When InSiSe₃ (space group P3̄1m, no. 162) is calculated with r2SCAN+rVV10 (remark: without LO-TO splitting), the highest-frequency Γ mode without LO–TO splitting is 544 cm-1.
When cubic perovskite RbPbCl3 (space group Pm-3m) is calculated with r2SCAN+rVV10 (remark: has imaginary modes; without LO-TO splitting), the highest-frequency Γ mode without LO–TO splitting is 148 cm-1.
When CuPtF6 (space group P-1) is calculated with r2SCAN (remark: without LO-TO splitting), the highest-frequency Γ mode without LO–TO splitting is 590 cm-1.
When RhPSe (space group P2₁3, no. 198) is calculated with r2SCAN (remark: without LO-TO splitting), the highest-frequency Γ mode without LO–TO splitting is 395 cm-1.
When CaMg(TeO₃)₂ (space group C2/c, no. 15) is calculated with r2SCAN (remark: without LO-TO splitting), the highest-frequency Γ mode without LO–TO splitting is 831 cm-1.
We ran r2SCAN+rVV10 on Hg3SiSe2F6 (space group P-3m1) (remark: has imaginary modes; without LO-TO splitting) and found that its highest-frequency Γ mode without LO–TO splitting is 704 cm-1.
When Y₃Pd (space group Pnma, no. 62) is calculated with r2SCAN (remark: without LO-TO splitting), the highest-frequency Γ mode without LO–TO splitting is 164 cm-1.
We ran r2SCAN+U on CaTiW(PO₄)₃ (space group Cc, no. 9) (remark: without LO-TO splitting) and found that its highest-frequency Γ mode without LO–TO splitting is 1225 cm-1.